* rhombohedral Pb4SeTe3 in R-3m, rhombohedral: DFT (LDA) atomic volume 31.3 Å^3/atom
* hexagonal IrCuAl6 in P-6m2, hexagonal, at 2.5 GPa: DFT-PBEsol electronic DOS in a window of about ±0.2 eV centered on the Fermi energy 0.326 states/eV per atom
* cubic RbPbBr3 in Pm-3m, at 2 GPa: SCAN atomic volume 38.0 Å^3/atom
* monoclinic CSi2N4 in P2_1/m, monoclinic: DFT-PBEsol (remark: doubtful) lowest optical phonon frequency at Γ (imaginary shown as negative) -63.91 cm⁻¹
* hexagonal VRuN2 in P-6, hexagonal: DFT-PBEsol atomic volume 9.6 Å^3/atom
* cubic SnS2 in Pa-3, cubic: DFT-PBE lowest optical phonon frequency at Γ (imaginary shown as negative) -43.03 cm⁻¹
* 8H-SiC in P6_3mc, hexagonal: HSE06@PBE computed lowest direct band-gap energy E_dir 3.891 eV; vs expt.: SiC (cubic, F-43m): smallest direct gap 6.0 eV (300 K)
* hexagonal TiMoGe2 in P-6m2, hexagonal, ε_biax = +0.8% in the (0001) plane: PBEsol+SOC electronic DOS in a window of about ±0.2 eV centered on the Fermi energy 0.642 states/eV per atom, average v_F 3.418 10⁵ m/s
* trigonal Mg2SSe in P3m1, trigonal: SevenNet-l3i5+D3(BJ) (machine-learned potential) atomic volume 24.0 Å^3/atom
* Mo2Pt3 in P-3m1: vdW-DF-C09 (remark: doubtful: it includes the strain energy of another functional's geometry) formation energy per atom 0.07 eV/atom
* hexagonal CrSe2 in P6_3/mmc, hexagonal, ε_biax = +2% in the (0001) plane: rVV10 lowest optical phonon frequency at Γ (imaginary shown as negative) 31.08 cm⁻¹
* tetragonal HfZr2SiO8 in I-4, tetragonal: MACE-MPA-0+D3(BJ) (machine-learned potential) modulus of rigidity (Hill average) 32.06 GPa, modulus of elasticity (Hill average) 91.61 GPa, elastic stiffness c11 330.6 GPa, elastic stiffness c12 223.3 GPa, elastic stiffness c13 129.1 GPa, elastic stiffness c33 320.1 GPa
* tetragonal Pb2HfTiO6 in I4/m, tetragonal, +1.5% strain applied along the [100] axis: DFT-PBE unit-cell edge length c 8.126 Å, ρ_calc 9.139 g/cc, average nearest-neighbor distance ⟨d_NN⟩ 2.134 Å, distance from lead to the closest atom in its first coordination shell 2.665 Å, longest Pb–neighbour distance in the first coordination sphere 3.090 Å, avg. transverse strain ε_T -0.413 %
* rhombohedral Cr2AlVSe6 in R3, rhombohedral: MACE-MPA-0 (machine-learned potential) modulus of rigidity (Hill average) 36.41 GPa, modulus of elasticity (Hill average) 88.68 GPa, elastic stiffness c11 112.8 GPa, elastic stiffness c12 33.71 GPa, elastic stiffness c13 25.93 GPa, elastic stiffness c33 81.67 GPa
* HfPtS2Te2, 2D form: DFT (LDA) electronic DOS in a window of about ±0.2 eV centered on the Fermi energy 0.384 states/eV per atom
* orthorhombic FeCoNi2B2 in Fmm2, orthorhombic: DFT-PBE (remark: doubtful: it includes the strain energy of another functional's geometry) formation energy per atom -0.21 eV/atom